First-principles data

Formula; Space group; Case; Theory; Young's modulus E in the linear elastic regime [GPa]
elemental ruthenium; Fm-3m; under uniaxial tension along [210], all other stress components relaxed; r2SCAN; 431